[r²SCAN+rVV10] Si(110) with H termination away from the reaction site, reaction SiH2Cl* → SiH* + HCl(g) (elimination from an adsorbed fragment; the group's Cl leaves with one of its own H atoms) at two bonded surface atoms (Si-SiH2Cl and Si-H), slab model with a 1.25 nm² lateral cell: ZPE correction to E_a = -0.13 eV, zero-point energy correction to the reaction energy to the separated products = -0.12 eV
[r²SCAN+rVV10] α-quartz SiO2(0001) with a geminal silanol density of 9.7 nm⁻², etch step (*O)2SiF2 + Cl2(g) → (*O)SiClF2 + *OCl (Cl2 breaking the Si-O back bond), simulation box with 1.44 nm² in-plane area: vibrational zero-point correction to ΔE‡ with respect to the pre-reaction adsorption complex = -0.01 eV, zero-point vibrational energy (ZPVE) contribution to the transition state energy relative to isolated reactants = 0.01 eV, ZPE correction to E_ads (before reaction) = 0.02 eV